DFT results

With PBEsol, we obtain for ordered Ta0.5Nb0.5O2 (Cmmm, no. 65) (pressurized to 20 GPa) a cell volume per atom of 10.9 Å³ per atom.
With PBE, we obtain for GeSiO4 (P3) (P3 order with 50% unlike pairs) a computed E_gap of 3.62 eV.